DFT results

With harmonic transition-state theory on optB88-vdW//rev-vdW-DF2, we obtain for SiH$_{4}$(ads) → SiH$_{3}$(ads) + H(ads) on TiSi$_{2}$(111) (C54 phase, Si termination, Br precoverage 8.8 nm⁻²) (surface cell area 1.36 nm²) (remark: the same calculation in rev-vdW-DF2 missed its lab check on clean surfaces' barriers; the surface itself rearranges; an adsorbed state may be short-lived; the layer has a lower arrangement that the search missed; the barrier may be too high, as the path starts above the reactants' lowest state; counts from the reactant's rearranged layer; the top may be too high, as its layer is in a higher form than the reactant's; the search may have missed a lower arrangement of the layer; may include a further rebuilding of the surface; the layer is metastable) a log₁₀(k_−1/s⁻¹), reverse step, per site with θ = 1 for each reacting adsorbate, T = 300 °C of 3.9.

With harmonic transition-state theory on r²SCAN+rVV10//rev-vdW-DF2, we obtain for BBr$_{3}$(ads) → BBr$_{2}$(ads) + Br(ads) on the Mo(321) surface (remark: the same calculation in rev-vdW-DF2 missed its lab check on barriers; no saddle, as the path falls straight to the products; a reactant or product has no intact minimum; further bonds break past the saddle) a log₁₀(k_−1/s⁻¹), reverse step, per site with θ = 1 for each reacting adsorbate, T = 300 °C of 2.8.

With harmonic transition-state theory on rev-vdW-DF2, we obtain for the reaction Co(EtCp)* + H* → Co* + EtCpH* on Al/Co-terminated CoAl(110) (EtCpH: 1-ethylcyclopentadiene) (remark: this method missed its lab check on barriers; the program warned about an electronic state; the saddle is only one stage's, and another may be higher; DFT didn't follow the whole path) a log₁₀(k_−1/s⁻¹), reverse step, per site with θ = 1 for each reacting adsorbate, T = 300 °C of 3.5.

Calculations on Mo(N(CH$_{3}$)$_{2}$)(NH)* dissociation to Mo(NH)* + N(CH$_{3}$)$_{2}$* on β-Mo$_{2}$N(001) (Mo/N-terminated) with harmonic transition-state theory on rev-vdW-DF2 (remark: this method missed its lab check on barriers; the program warned about an electronic state) yield a log₁₀(k_−1/s⁻¹), reverse step, per site with θ = 1 for each reacting adsorbate, T = 300 °C of 7.9.

Calculations on splitting of SiClN(CH$_{3}$)$_{2}$* into N(CH$_{3}$)$_{2}$* + SiCl* on the mixed nickel/silicon-terminated NiSi(111) surface with harmonic transition-state theory on optB88-vdW//rev-vdW-DF2 (remark: the same calculation in rev-vdW-DF2 missed its lab check on barriers; the saddle has no imaginary mode on a rigid slab; the barrier may be too low, as DFT didn't follow the whole path) yield a log₁₀(k_−1/s⁻¹), reverse step, per site with θ = 1 for each reacting adsorbate, T = 300 °C of 4.8.

Calculations on SiHCl$_{3}$* dissociation to SiHCl$_{2}$* + Cl* over the hexagonal MoSi$_{2}$(10$\bar{1}$1) surface with Si termination with harmonic transition-state theory on RPBE//rev-vdW-DF2 (remark: the saddle is mainly another motion than the bond's breaking; further bonds break past the saddle) yield a log₁₀(k_−1/s⁻¹), reverse step, per site with θ = 1 for each reacting adsorbate, T = 300 °C of 4.8 and a log10 of the reactive sticking coefficient at 300 °C of -12.0.

With harmonic transition-state theory on rev-vdW-DF2, we obtain for c-[C(CH$_{2}$CH$_{3}$)(O)CHCHCHCH]* + O* → c-[C(CH$_{2}$CH$_{3}$)(O)CHCCHCH]* + OH* on Rh(211) (remark: this method missed its lab check on barriers) a log₁₀(k_−1/s⁻¹), reverse step, per site with θ = 1 for each reacting adsorbate, T = 300 °C of 6.6.

With harmonic transition-state theory on rev-vdW-DF2, we obtain for the reaction Al(N(CH3)2)* + H* → Al* + HN(CH3)2* on Al-terminated Al3Ti(110) (remark: this method missed its lab check on barriers; the saddle is only one stage's, and another may be higher; DFT didn't follow the whole path) a log₁₀(k_−1/s⁻¹), reverse step, per site with θ = 1 for each reacting adsorbate, T = 300 °C of 3.9.

Calculations on the reaction CH3NH2* → CH3NH* + H* on Sc/Si-terminated ScSi(010) (axes c < a < b) with harmonic transition-state theory on RPBE//rev-vdW-DF2 yield a log₁₀(k_−1/s⁻¹), reverse step, per site with θ = 1 for each reacting adsorbate, T = 300 °C of -2.0 and a log10 of the reactive sticking coefficient at 300 °C of -7.3.

With harmonic transition-state theory on r²SCAN+rVV10//rev-vdW-DF2, we obtain for RuH$_{2}$(PF$_{3}$)(ads) → RuH$_{2}$(ads) + PF$_{3}$(ads) on RuAl(100) with Al termination (remark: the same calculation in rev-vdW-DF2 missed its lab check on barriers; an adsorbate has partly split) a log₁₀(k_−1/s⁻¹), reverse step, per site with θ = 1 for each reacting adsorbate, T = 300 °C of 2.1.

Calculations on the Langmuir–Hinshelwood step Ta(CH$_{3}$CH(CH$_{2}$)CH$_{3}$)Cl$_{4}$(ad) + H(ad) → TaCl$_{4}$(ad) + CH$_{3}$CH(CH$_{3}$)CH$_{3}$(ad) on Al$_{3}$Ta(110) with Al termination with harmonic transition-state theory on RPBE//rev-vdW-DF2 (remark: the program warned about an electronic state) yield a log₁₀(k_−1/s⁻¹), reverse step, per site with θ = 1 for each reacting adsorbate, T = 300 °C of -6.3.

Calculations on the reaction BBB* → B2* + B* on Si-terminated CoSi2(111) with harmonic transition-state theory on r²SCAN+rVV10//rev-vdW-DF2 (remark: the same calculation in rev-vdW-DF2 missed its lab check on barriers; the saddle has no imaginary mode on a rigid slab; the surface itself rearranges; a lower path, on which other bonds change too, may exist) yield a log₁₀(k_−1/s⁻¹), reverse step, per site with θ = 1 for each reacting adsorbate, T = 300 °C of 1.5.

With harmonic transition-state theory on r²SCAN+rVV10//rev-vdW-DF2, we obtain for the reaction Cu(dmap)2* → Cu(CH3N(CH3)CH2CH(CH2)O)(dmap)* + H* on Al-terminated θ-CuAl2(001) (dmap: 1-dimethylamino-2-propoxide) (remark: the same calculation in rev-vdW-DF2 missed its lab check on barriers; a bond is so stretched that an adsorbate may be little more than its pieces) a log₁₀(k_−1/s⁻¹), reverse step, per site with θ = 1 for each reacting adsorbate, T = 300 °C of 3.2.

With harmonic transition-state theory on RPBE//rev-vdW-DF2, we obtain for MoO(OH)Cl$_{2}$(ads) → MoOCl$_{2}$(ads) + OH(ads) on Mo$_{5}$Si$_{3}$(110) with Si termination (remark: the barrier may be far too high, as the path may not begin at the reactant's lowest pose; no saddle, as the path falls straight to the products) a log₁₀(k_−1/s⁻¹), reverse step, per site with θ = 1 for each reacting adsorbate, T = 300 °C of 7.2.

Calculations on the formation of 2 OH* from H$_{2}$O* and O* on the Cu(111) facet with harmonic transition-state theory on RPBE//rev-vdW-DF2 yield a log₁₀(k_−1/s⁻¹), reverse step, per site with θ = 1 for each reacting adsorbate, T = 300 °C of 10.7.

With harmonic transition-state theory on RPBE//rev-vdW-DF2, we obtain for the elementary step Al(C$_{2}$H$_{5}$)$_{3}$* + TiCl$_{4}$* → Al(C$_{2}$H$_{5}$)$_{3}$Cl* + TiCl$_{3}$* on the Al-terminated (110) surface of γ-TiAl (remark: may include the slab's own magnetism) a log₁₀(k_−1/s⁻¹), reverse step, per site with θ = 1 for each reacting adsorbate, T = 300 °C of 3.2.